- Y$_{3}$BiO$_{6}$ [R$\bar{3}$, rhombohedral]: MACE-MPA-0 (machine-learned potential) polycrystalline shear modulus in the Voigt-Reuss-Hill approximation 50.49 GPa, Young's modulus E in the Hill approximation 133.4 GPa, C$_{11}$ 198.9 GPa, C$_{12}$ 81.90 GPa, C$_{13}$ 97.69 GPa, C$_{33}$ 165.3 GPa
- Cd2Zn4SeTe5 [P3m1]: r2SCAN meta-GGA polycrystalline shear modulus in the Voigt-Reuss-Hill approximation 20.27 GPa, Young's modulus E in the Hill approximation 53.19 GPa, C$_{11}$ 76.62 GPa, C$_{12}$ 31.96 GPa, C$_{13}$ 29.19 GPa